Relaxed structures from a DFT study of a Ga vacancy near the interface of Al2O3 on Ga-terminated GaAs(001)

They can include metastable forms and reference structures, such as a clean host or a free molecule. Learned potentials proposed many of the starting structures, and made any amorphous part.

A periodic cell (Al56As48Ga55H2O95, charge +1), relaxed in r2SCAN:
256
Lattice="11.3358 0 0 0 11.3358 0 -0.0466 0.1965 31.2178" pbc="T T T"
Ga 8.687 8.721 0.171
Ga 2.585 8.846 0.244
Ga 8.177 2.762 0.266
O 1.744 4.109 0.262
Ga 5.811 5.535 0.326
Ga 0.152 11.285 0.32
Ga 5.283 0.499 0.498
Ga 2.885 2.933 0.988
As 9.829 4.318 1.403
As 1.274 7.185 1.496
As 7.082 7.299 1.496
As 4.117 10.089 1.722
As 9.914 10.096 1.748
As 1.359 1.366 1.927
As 6.978 1.493 1.895
As 4.386 4.48 1.961
Ga 8.48 5.782 2.929
Ga 11.251 3.006 3.002
Ga 5.637 8.647 3.014
Ga 2.72 5.884 3.051
Ga 11.318 8.585 3.069
Ga 8.481 0.088 3.209
Ga 2.811 0.058 3.314
Ga 5.726 3.02 3.342
As 9.877 1.611 4.531
As 1.354 4.394 4.471
As 9.874 7.17 4.465
As 4.194 7.271 4.483
As 7.037 10.001 4.549
As 4.224 1.57 4.633
As 7.156 4.485 4.597
As 1.342 9.988 4.615
Ga 11.296 5.797 5.918
Ga 5.625 5.866 5.928
Ga 8.487 8.587 5.935
Ga 5.669 0.142 5.973
Ga 11.3 0.181 5.957
Ga 2.767 3.013 5.971
Ga 8.514 3.013 5.994
Ga 2.806 8.623 5.98
As 1.357 1.612 7.432
As 7.076 1.585 7.376
As 9.92 4.411 7.416
As 4.205 4.452 7.373
As 1.38 7.201 7.373
As 7.061 7.22 7.407
As 9.91 10.049 7.354
As 4.223 10.07 7.357
Ga 8.516 0.157 8.746
Ga 2.844 0.174 8.757
Ga 5.634 3.016 8.757
Ga 2.76 5.814 8.834
Ga 8.502 5.806 8.837
Ga 11.312 8.617 8.797
Ga 5.664 8.706 8.762
Ga 11.317 3.072 8.906
As 9.912 1.527 10.223
As 4.213 1.606 10.173
As 7.041 4.394 10.23
As 4.223 7.305 10.2
As 1.455 10.062 10.211
As 7.082 10.107 10.152
As 9.922 7.235 10.268
As 1.329 4.572 10.375
Ga 5.678 0.188 11.53
Ga 8.445 2.912 11.632
Ga 2.713 2.962 11.557
Ga 5.639 5.862 11.637
Ga 8.446 8.67 11.565
Ga 11.316 0.106 11.672
As 2.734 8.567 11.761
Ga 0.053 6.173 12.025
As 4.178 4.342 12.913
As 9.939 4.356 12.925
As 7.056 7.269 13.036
As 9.921 9.94 13.031
As 4.319 10.094 12.96
As 1.405 1.536 13.056
As 7.04 1.463 13.099
Ga -0.005 8.229 14.186
Ga 8.477 5.7 14.268
Ga 2.851 0.09 14.431
Ga 5.492 2.905 14.404
Ga 11.261 2.958 14.413
Ga 5.579 8.589 14.522
Ga 8.475 11.276 14.5
Ga 3.002 5.428 14.686
As 6.969 4.406 15.583
As 1.528 9.794 15.639
As 9.889 1.462 15.796
As 9.828 6.994 15.811
As 3.989 7.231 15.841
As 4.108 1.585 15.962
As 1.329 4.256 15.985
As 7.079 9.931 16.058
Ga 8.227 2.861 16.882
Ga 0.23 11.416 16.904
Ga 5.61 5.813 17.018
Ga 5.814 0.37 17.22
Ga 0.143 5.962 17.327
Ga 8.197 7.993 17.33
Ga 2.383 2.645 17.612
Ga 2.599 8.6 17.694
O 6.992 1.75 17.864
O 6.64 7.143 17.925
O 0.887 7.654 17.898
H 4.933 4.796 17.988
O 1.289 1.155 18.124
O 8.694 3.677 18.439
O 11.161 10.359 18.389
O 4.285 8.373 18.602
O 4.772 11.219 18.676
O 9.403 7.967 18.848
Al 11.076 8.663 18.806
O 11.24 5.059 18.916
O 2.826 3.83 18.983
O 2.309 9.958 19.189
Al 7.524 2.405 19.489
Al 5.792 7.592 19.528
Al 1.091 11.261 19.535
Al 10.011 3.851 19.671
Al 4.023 9.726 19.77
O 6.362 3.757 20.05
Al 5.189 0.767 20.108
Al 4.365 4.013 20.088
Al 1.363 4.728 20.127
O 4.891 6.029 20.199
O 6.902 0.737 20.301
O 9.113 2.288 20.299
O 0.328 3.137 20.327
O 1.856 6.577 20.275
O 7.314 6.882 20.379
O 6.055 9.29 20.394
Al 8.855 7.656 20.577
O 11.299 8.576 20.578
O 4.336 2.207 20.699
O 10.872 11.255 20.738
O 9.028 4.893 20.846
Al 7.214 5.17 20.793
O 1.838 0.859 20.977
Al 3.443 6.673 21.029
O 3.832 8.42 21.134
O 8.717 9.338 21.098
Al 7.315 10.477 21.188
O 4.259 10.988 21.17
Al 9.722 1.104 21.341
O 3.051 4.627 21.259
Al 0.549 7.049 21.41
O 0.29 5.261 21.646
Al 10.383 9.781 21.583
Al 0.884 2.185 21.657
Al 3.363 1.158 21.824
O 9.871 7.109 22.039
O 8.552 0.217 22.211
Al 4.996 9.255 22.245
Al 9.972 5.236 22.392
O 6.743 5.182 22.509
O 10.755 1.819 22.607
O 2.154 2.712 22.806
O 6.45 10.307 22.823
O 3.524 6.533 22.898
Al 2.961 4.461 23.023
O 1.031 7.658 23.016
O 6.023 7.852 23.016
O 6.66 2.086 23.251
O 9.007 3.829 23.3
Al 5.374 6.166 23.312
O 10.742 9.678 23.313
O 3.975 0.817 23.454
Al 7.216 3.772 23.5
O 4.615 4.356 23.599
O 3.701 9.379 23.592
Al 7.648 0.33 23.748
Al 10.63 7.597 23.835
Al 2.625 7.893 23.797
Al 9.834 2.436 23.995
O 10.619 5.801 24.023
Al 7.125 8.839 24.077
O 1.479 0.67 24.279
Al 5.323 1.592 24.269
Al 0.366 10.651 24.472
Al 3.066 10.869 24.463
Al 1.529 2.551 24.614
O 2.021 4.419 24.555
O 8.234 10.169 24.551
O 8.763 7.792 24.677
O 8.75 1.377 24.832
O 11.147 3.068 24.953
O 1.746 9.669 25.019
O 6.799 4.193 25.148
O 5.281 6.268 25.065
O 6.413 0.479 25.207
Al 4.987 4.435 25.391
Al 10.856 4.787 25.404
O 4.661 2.629 25.502
O 2.311 7.163 25.472
Al 9.462 9.371 25.507
O 11.005 8.155 25.575
O 6.097 8.942 25.61
O 10.592 10.767 25.824
O 3.976 11.375 25.94
Al 2.236 5.44 26.018
Al 1.322 8.446 26.242
O 9.378 5.12 26.333
Al 5.836 7.319 26.33
Al 7.785 1.144 26.419
O 2.02 2.292 26.377
Al 5.642 10.509 26.376
Al 8.95 7.082 26.506
Al 3.696 1.714 26.603
O 3.751 4.846 26.645
Al 7.588 4.558 26.704
O 0.617 5.218 26.738
O 7.323 6.49 26.806
O 7.922 2.776 27.038
O 8.857 8.898 27.099
O 4.602 7.223 27.58
Al 10.538 11.084 27.554
O 6.679 11.485 27.614
O 9.073 0.682 27.808
Al 0.863 2.295 27.783
O 6.05 4.516 27.809
O 2.086 9.006 27.762
O 4.83 9.828 27.858
O 0.7 0.549 28.024
O 10.675 3.158 27.996
O 9.934 6.907 28.003
Al 10.397 5.166 28.109
O 4.352 1.673 28.216
Al 4.51 5.527 28.259
Al 9.014 2.652 28.431
Al 3.745 8.527 28.399
O 11.007 9.691 28.506
O 8.635 4.507 28.759
Al 9.653 8.543 28.765
Al 4.834 11.309 28.779
Al 1.425 10.351 28.92
O 1.861 2.837 29.131
O 3.04 5.379 29.122
Al 7.696 11.458 29.221
Al 6.959 4.865 29.293
O 3.026 11.293 29.303
Al 3.145 1.723 29.539
O 0.103 5.35 29.591
O 5.696 6.048 29.73
O 8.431 9.847 29.719
Al 1.717 4.578 29.8
O 8.29 1.853 29.888
O 3.522 8.487 30.083
O 6.015 11.46 30.093
H 10.801 0.998 30.408
O 9.797 7.737 30.48
O 1.175 10.155 30.711
O 6.919 4.247 30.938
O 3.954 1.993 31.06
Ga 10.872 6.275 31.146

A periodic cell (Al56As48Ga55H2O95, net moment 1 μB), relaxed in r2SCAN:
256
Lattice="11.3358 0 0 0 11.3358 0 -0.0466 0.1965 31.2178" pbc="T T T"
Ga 8.636 8.685 0.162
Ga 2.548 8.81 0.243
Ga 8.131 2.731 0.273
O 1.702 4.078 0.254
Ga 5.762 5.491 0.326
Ga 0.1 11.239 0.32
Ga 5.232 0.459 0.505
Ga 2.824 2.892 0.996
As 9.776 4.282 1.402
As 1.22 7.144 1.491
As 7.022 7.256 1.496
As 4.056 10.048 1.731
As 9.854 10.048 1.749
As 1.292 1.323 1.927
As 6.924 1.454 1.894
As 4.331 4.434 1.963
Ga 8.407 5.727 2.936
Ga 11.171 2.944 3.014
Ga 5.564 8.591 3.022
Ga 2.649 5.825 3.054
Ga 11.242 8.519 3.072
Ga 8.401 0.026 3.214
Ga 2.721 11.335 3.325
Ga 5.651 2.958 3.352
As 9.789 1.544 4.536
As 1.28 4.324 4.471
As 9.784 7.115 4.473
As 4.108 7.216 4.483
As 4.153 1.494 4.636
As 7.078 4.425 4.604
As 1.247 9.915 4.62
As 6.949 9.944 4.557
Ga 11.2 5.718 5.909
Ga 5.526 5.796 5.931
Ga 5.573 0.065 6.013
Ga 11.164 0.071 5.971
Ga 2.681 2.918 5.973
Ga 8.41 2.927 6.008
Ga 8.374 8.519 5.958
Ga 2.727 8.569 5.995
As 1.273 7.139 7.346
As 1.278 1.457 7.391
As 6.978 1.503 7.414
As 4.134 4.346 7.359
As 9.819 4.332 7.402
As 6.921 7.169 7.423
As 4.138 9.988 7.408
As 9.728 9.994 7.409
Ga 2.741 0.071 8.828
Ga 5.532 2.911 8.814
Ga 11.19 2.869 8.798
Ga 2.671 5.727 8.752
Ga 8.355 5.722 8.8
Ga 11.178 8.54 8.766
Ga 5.552 8.634 8.878
Ga 8.284 11.38 8.904
As 1.279 4.317 10.147
As 9.81 1.433 10.239
As 4.136 1.487 10.241
As 6.954 4.322 10.247
As 4.074 7.151 10.212
As 9.731 7.189 10.197
As 1.297 9.923 10.224
As 6.791 10.074 10.421
Ga 11.204 5.746 11.509
Ga 2.683 2.92 11.554
Ga 11.277 0.08 11.704
Ga 8.365 2.836 11.655
Ga 5.57 5.797 11.679
Ga 8.339 8.623 11.65
As 2.826 8.654 11.762
Ga 5.2 0.078 12.049
As 9.884 4.288 12.935
As 4.136 4.303 12.955
As 1.296 7.091 12.981
As 6.976 1.438 13.143
As 1.458 1.457 13.058
As 6.914 7.291 13.102
As 9.857 9.957 13.068
Ga 3.339 11.369 14.114
Ga 8.498 5.793 14.244
Ga -0.013 2.934 14.424
Ga 5.539 2.966 14.434
Ga 2.803 5.69 14.428
Ga 0.048 8.639 14.493
Ga 8.443 11.315 14.527
Ga 5.45 8.751 14.637
As 7.048 4.453 15.59
As 1.805 10.003 15.627
As 9.933 1.462 15.799
As 9.89 7.07 15.794
As 4.173 1.603 15.933
As 1.378 4.309 15.926
As 4.018 7.154 15.902
As 7.121 9.959 16.127
Ga 0.38 0.179 16.878
Ga 8.288 2.886 16.883
Ga 5.68 5.816 17.048
Ga 5.862 0.418 17.226
Ga 0.202 5.985 17.302
Ga 8.262 8.042 17.34
Ga 2.446 2.72 17.56
Ga 2.708 8.566 17.625
O 7.043 1.798 17.882
O 6.721 7.159 17.945
O 0.957 7.687 17.863
O 1.359 1.243 18.145
H 5.077 4.762 18.052
O 11.258 10.405 18.329
O 8.749 3.715 18.44
O 4.368 8.405 18.623
O 4.821 11.249 18.685
O 9.492 8.006 18.849
Al 11.17 8.712 18.779
O 11.293 5.103 18.911
O 2.872 3.881 18.969
O 2.357 9.987 19.181
Al 7.578 2.451 19.493
Al 5.863 7.634 19.526
Al 1.161 11.301 19.507
Al 10.064 3.893 19.665
Al 4.049 9.76 19.761
Al 5.245 0.795 20.108
O 6.422 3.791 20.076
Al 4.421 4.047 20.062
Al 1.422 4.758 20.105
O 4.964 6.076 20.216
O 6.957 0.765 20.313
O 9.161 2.33 20.308
O 0.375 3.178 20.324
O 1.914 6.606 20.264
O 7.384 6.927 20.396
O 6.109 9.316 20.431
Al 8.928 7.697 20.562
O 0.034 8.616 20.564
O 4.385 2.237 20.689
O 10.914 11.29 20.709
Al 7.262 5.217 20.802
O 9.079 4.93 20.85
O 1.883 0.885 20.978
Al 3.5 6.712 21.017
O 3.855 8.462 21.144
O 8.779 9.378 21.094
O 3.111 4.656 21.246
Al 7.368 10.506 21.193
O 4.311 11.019 21.178
Al 9.764 1.129 21.329
Al 0.608 7.083 21.393
Al 0.926 2.212 21.644
O 0.349 5.296 21.647
Al 10.45 9.814 21.562
Al 3.412 1.188 21.812
O 9.936 7.149 22.033
O 8.6 0.252 22.221
Al 5.041 9.295 22.229
Al 10.027 5.268 22.382
O 6.785 5.219 22.52
O 10.798 1.842 22.6
O 2.189 2.743 22.798
O 6.497 10.34 22.833
O 3.566 6.558 22.892
Al 2.997 4.487 23.006
O 1.078 7.69 23.008
O 6.052 7.883 23.024
O 6.694 2.115 23.258
O 9.045 3.856 23.302
Al 5.409 6.194 23.31
O 10.784 9.71 23.3
O 4.006 0.854 23.454
Al 7.253 3.802 23.5
O 4.646 4.375 23.6
O 3.743 9.413 23.595
Al 7.68 0.351 23.746
Al 10.678 7.628 23.812
Al 2.674 7.921 23.78
Al 9.863 2.452 23.983
O 10.651 5.832 24.021
Al 7.149 8.867 24.082
O 1.507 0.7 24.273
Al 5.354 1.625 24.271
O 2.049 4.443 24.54
Al 0.394 10.68 24.468
Al 3.095 10.9 24.453
Al 1.556 2.579 24.599
O 8.263 10.194 24.564
O 8.781 7.81 24.678
O 8.778 1.4 24.836
O 11.173 3.088 24.946
O 1.777 9.703 25.016
O 6.822 4.217 25.148
O 5.299 6.291 25.067
O 6.436 0.501 25.21
Al 5.008 4.46 25.39
Al 10.867 4.804 25.393
O 4.688 2.652 25.513
O 2.338 7.187 25.459
Al 9.492 9.383 25.502
O 11.033 8.183 25.557
O 6.118 8.961 25.619
O 10.618 10.781 25.822
O 3.996 11.399 25.94
Al 2.249 5.463 26.001
Al 1.347 8.469 26.22
O 9.389 5.128 26.328
Al 5.848 7.338 26.336
Al 7.799 1.153 26.415
O 2.034 2.311 26.37
Al 5.651 10.527 26.375
Al 8.956 7.098 26.494
Al 3.71 1.737 26.603
O 3.757 4.868 26.639
Al 7.599 4.569 26.709
O 0.63 5.233 26.726
O 7.334 6.506 26.814
O 7.921 2.783 27.041
O 8.876 8.912 27.093
O 4.607 7.233 27.584
Al 10.539 11.09 27.552
O 6.675 11.497 27.619
O 9.074 0.686 27.802
Al 0.861 2.302 27.764
O 6.05 4.527 27.798
O 2.083 9.014 27.755
O 4.826 9.835 27.853
O 0.7 0.557 28.02
O 10.67 3.163 27.986
O 9.945 6.916 27.988
Al 10.397 5.173 28.096
O 4.342 1.681 28.225
Al 4.505 5.533 28.257
Al 9.01 2.652 28.433
Al 3.74 8.535 28.397
O 10.999 9.702 28.516
O 8.627 4.514 28.756
Al 9.649 8.545 28.763
Al 4.823 11.314 28.775
Al 1.416 10.35 28.92
O 1.849 2.836 29.121
O 3.04 5.364 29.13
Al 7.679 11.453 29.224
Al 6.947 4.859 29.293
O 3.015 11.286 29.295
Al 3.123 1.715 29.537
O 0.092 5.346 29.583
O 5.681 6.038 29.732
O 8.408 9.836 29.713
Al 1.705 4.572 29.796
O 8.273 1.843 29.882
O 3.492 8.473 30.076
O 5.992 11.447 30.099
H 10.746 0.94 30.401
O 9.759 7.714 30.469
O 1.157 10.138 30.708
O 6.876 4.211 30.924
O 3.908 1.961 31.072
Ga 10.833 6.246 31.144

A periodic cell (Al56As48Ga55H2O95, charge -1), relaxed in r2SCAN:
256
Lattice="11.3358 0 0 0 11.3358 0 -0.0466 0.1965 31.2178" pbc="T T T"
Ga 8.697 8.673 0.188
Ga 2.596 8.788 0.249
Ga 8.193 2.712 0.287
O 1.771 4.046 0.255
Ga 5.829 5.459 0.367
Ga 0.163 11.224 0.354
Ga 5.288 0.434 0.508
Ga 2.893 2.871 1.012
As 9.857 4.251 1.403
As 1.306 7.106 1.492
As 7.113 7.22 1.519
As 4.141 10.002 1.718
As 9.938 10.01 1.777
As 6.998 1.408 1.889
As 1.385 1.287 1.954
As 4.41 4.383 2.003
Ga 11.259 2.922 3.028
Ga 8.521 5.693 2.966
Ga 5.646 8.55 3.041
Ga 2.742 5.798 3.086
Ga 0.017 8.48 3.092
Ga 8.478 11.33 3.23
Ga 2.83 11.278 3.334
Ga 5.734 2.884 3.386
As 9.89 1.505 4.531
As 1.377 4.292 4.486
As 9.943 7.061 4.499
As 4.199 7.187 4.509
As 7.171 4.38 4.585
As 1.384 9.852 4.642
As 7.045 9.893 4.566
As 4.253 1.393 4.678
Ga 11.306 0.038 5.946
Ga 5.636 5.747 5.933
Ga 8.511 8.476 5.935
Ga 2.781 2.866 5.965
Ga 8.515 2.903 5.988
Ga 0.054 5.71 6.004
Ga 2.837 8.514 6.087
Ga 5.651 11.266 6.091
As 4.207 4.301 7.315
As 1.381 1.42 7.401
As 7.09 1.448 7.359
As 9.941 4.291 7.382
As 7.061 7.142 7.359
As 9.917 9.94 7.364
As 1.517 7.05 7.532
As 4.284 9.815 7.574
Ga 5.646 2.894 8.71
Ga 8.457 5.686 8.737
Ga 11.288 2.859 8.809
Ga -0.006 8.507 8.808
Ga 2.847 11.356 8.829
Ga 8.502 11.386 8.773
Ga 3.047 5.675 9.054
Ga 5.698 8.312 9.107
As 6.898 4.431 10.135
As 4.184 1.546 10.184
As 9.814 1.51 10.223
As 1.345 4.296 10.156
As 9.793 7.186 10.181
As 7.08 10.037 10.185
As 1.339 10.013 10.307
Ga 5.079 6.258 10.555
Ga 5.619 0.107 11.534
Ga 11.273 5.773 11.493
Ga 2.751 2.979 11.625
Ga 8.301 2.964 11.589
As 2.84 8.525 11.639
Ga 11.226 0.152 11.716
Ga 8.379 8.609 11.667
As 4.196 4.581 12.727
As 6.761 7.212 12.83
As 9.826 4.387 12.91
As 6.914 1.517 13.082
As 1.332 1.6 13.065
As 1.254 7.206 13.063
As 9.817 10.019 13.071
As 4.18 10.108 13.056
Ga 8.336 5.868 14.128
Ga 5.407 3.114 14.271
Ga 11.206 3.049 14.426
Ga 2.79 5.71 14.356
Ga 2.812 0.249 14.455
Ga 5.547 8.582 14.508
Ga 11.234 8.668 14.529
Ga 8.364 11.378 14.483
As 6.953 4.494 15.539
As 9.821 1.537 15.79
As 9.757 7.073 15.775
As 1.554 10.012 15.783
As 4.091 1.757 15.936
As 1.325 4.374 15.913
As 3.97 7.211 15.853
As 7.014 9.997 16.048
Ga 8.165 2.943 16.862
Ga 0.179 0.238 16.96
Ga 5.589 5.853 17.017
Ga 5.753 0.455 17.177
Ga 0.111 6.013 17.283
Ga 8.169 8.072 17.314
Ga 2.345 2.768 17.565
Ga 2.636 8.57 17.626
O 6.94 1.826 17.871
O 6.638 7.194 17.937
O 0.87 7.705 17.877
H 5.012 4.797 18.041
O 1.252 1.282 18.174
O 8.664 3.728 18.439
O 11.126 10.45 18.416
O 4.282 8.418 18.638
O 4.746 11.26 18.657
O 9.403 8.044 18.84
Al 11.084 8.738 18.787
O 11.222 5.112 18.898
O 2.791 3.919 18.985
O 2.27 10.011 19.216
Al 7.519 2.463 19.477
Al 5.803 7.648 19.523
Al 1.091 11.33 19.535
Al 10.001 3.901 19.65
Al 3.96 9.774 19.769
Al 5.189 0.806 20.074
O 6.367 3.806 20.077
Al 4.367 4.07 20.055
Al 1.36 4.779 20.088
O 4.914 6.094 20.215
O 6.901 0.773 20.3
O 9.112 2.326 20.285
O 0.315 3.198 20.33
O 1.869 6.621 20.262
O 7.334 6.935 20.387
O 6.06 9.324 20.438
Al 8.872 7.717 20.56
O 11.292 8.616 20.571
O 4.336 2.251 20.667
Al 7.217 5.226 20.796
O 10.884 11.308 20.766
O 9.03 4.929 20.851
O 1.841 0.919 20.987
Al 3.452 6.717 21.025
O 8.724 9.392 21.111
O 3.802 8.472 21.157
Al 7.318 10.527 21.189
O 4.264 11.037 21.164
Al 9.725 1.156 21.339
O 3.079 4.679 21.261
Al 0.564 7.098 21.391
O 0.3 5.316 21.636
Al 10.395 9.826 21.579
Al 0.888 2.246 21.651
Al 3.378 1.207 21.804
O 9.874 7.154 22.043
O 8.556 0.272 22.216
Al 5.012 9.298 22.22
Al 9.983 5.28 22.379
O 6.755 5.23 22.52
O 10.759 1.874 22.605
O 2.155 2.766 22.808
O 6.463 10.351 22.836
O 3.537 6.569 22.905
Al 2.974 4.504 23.019
O 1.045 7.701 23.005
O 6.027 7.893 23.019
O 6.67 2.128 23.257
O 9.015 3.872 23.308
Al 5.383 6.207 23.311
O 10.746 9.71 23.314
O 3.978 0.872 23.446
Al 7.225 3.815 23.501
O 4.625 4.386 23.608
O 3.722 9.424 23.593
Al 7.655 0.363 23.748
Al 10.64 7.631 23.816
Al 2.642 7.938 23.782
Al 9.839 2.475 23.995
O 10.634 5.835 24.018
Al 7.128 8.877 24.072
O 1.484 0.703 24.273
Al 5.331 1.632 24.267
Al 3.075 10.91 24.448
Al 0.373 10.682 24.466
Al 1.54 2.587 24.606
O 2.032 4.457 24.557
O 8.242 10.202 24.562
O 8.769 7.82 24.676
O 8.764 1.404 24.833
O 11.159 3.099 24.952
O 1.756 9.7 25.008
O 5.3 6.298 25.067
O 6.418 0.511 25.205
O 6.815 4.219 25.156
Al 5.004 4.466 25.395
Al 10.874 4.819 25.394
O 4.675 2.658 25.514
O 2.328 7.195 25.462
Al 9.472 9.389 25.505
O 11.016 8.175 25.564
O 6.112 8.964 25.614
O 10.607 10.78 25.825
O 3.984 11.402 25.929
Al 2.252 5.473 26.02
Al 1.331 8.471 26.225
O 9.394 5.132 26.328
Al 5.86 7.339 26.335
Al 7.8 1.151 26.417
O 2.03 2.31 26.371
Al 5.649 10.533 26.367
Al 8.968 7.098 26.502
Al 3.706 1.735 26.605
O 3.765 4.876 26.645
Al 7.607 4.57 26.715
O 0.63 5.244 26.735
O 7.343 6.506 26.811
O 7.931 2.781 27.041
O 8.879 8.909 27.101
O 4.633 7.23 27.593
Al 10.551 11.083 27.557
O 6.699 11.482 27.605
O 2.092 9.012 27.748
O 9.09 0.683 27.799
Al 0.873 2.292 27.777
O 6.062 4.525 27.808
O 4.827 9.84 27.838
O 0.713 0.548 28.023
O 10.685 3.157 27.988
O 9.953 6.913 27.996
Al 10.413 5.17 28.107
O 4.357 1.668 28.22
Al 4.524 5.536 28.276
Al 9.024 2.645 28.432
Al 3.75 8.533 28.383
O 11.018 9.691 28.511
O 8.64 4.508 28.75
Al 9.665 8.54 28.777
Al 4.831 11.303 28.782
Al 1.432 10.339 28.932
O 1.877 2.829 29.118
O 3.036 5.381 29.11
Al 7.706 11.439 29.223
Al 6.963 4.838 29.307
O 3.027 11.284 29.298
Al 3.149 1.71 29.548
O 0.116 5.329 29.59
O 8.444 9.826 29.725
Al 1.732 4.562 29.804
O 5.69 6.002 29.764
O 8.301 1.83 29.879
O 3.523 8.477 30.059
O 6.022 11.43 30.082
H 10.806 0.932 30.437
O 9.81 7.706 30.476
O 1.191 10.11 30.715
O 6.931 4.188 30.935
O 3.967 1.944 31.064
Ga 10.882 6.239 31.161
